Calculated properties

According to MS-PBEl, ZnPb3O4 in Pmm2 has an effective mass of electrons of 0.76 mₑ.